DFT results

Q: What does r²SCAN give for BaSr2Ti3O9 (P4/mmm)?
A: The formation energy per atom is -3.48 eV per atom.

Q: What does PBE+D3(BJ) give for Bi2Sb4SeTe8 (Cm)?
A: The formation energy per atom is -0.17 eV per atom.